With DFT-HSE06, we obtain for Hg2SSe in P-4m2 (+1% uniaxial strain along [001], other dimensions held) a calculated energy gap of 0.00 eV.
With DFT-PBE, we obtain for tetragonal Cu2Mg in I4/mmm (-3% [100] uniaxial strain) (remark: doubtful) a ΔE vs. the undeformed cell of -1.707 meV per atom.